DFT results

We ran optB86b-vdW on r²SCAN geometries on a Zr atom occupying a Si lattice site in Mo3Si (Pm-3n) (chemical potentials bounded by the elemental phases or spontaneous vacancy formation, competing compounds not considered) (remark: not checked against measurements) and found that its solution energy of Zr under Mo-rich conditions, relative to bulk Zr is 1.22 eV and its solution energy of Zr under Si-rich conditions, relative to bulk Zr is 2.44 eV. When a F atom occupying an O lattice site paired with a Ge atom occupying a Si lattice site in α-quartz O2Si (ground-state configuration in each charge state) is calculated with HSE06 hybrid DFT (remark: the supercell may bias an open shell's anisotropy; its two charges lie on unlike sites or axes; not checked against measurements), the Fermi level above EV at which the stable charge state changes between 0 and -1, for a hydrostatic volume change of -1.5% is 4.724 eV, the Fermi level above EV at which the stable charge state changes between 0 and -1, for a hydrostatic volume change of +1.5% is 4.829 eV, the (0/-1) charge transition level above the VBM at -2% biaxial strain in the (001) plane is 4.680 eV, the (0/-1) charge transition level above the VBM at +2% biaxial strain in the (001) plane is 4.901 eV, the (0/-1) charge transition level above the VBM at -1% strain under uniaxial stress along [100], most favorable defect orientation is 4.751 eV and the (0/-1) charge transition level above the VBM at +1% strain under uniaxial stress along [100], most favorable defect orientation is 4.796 eV.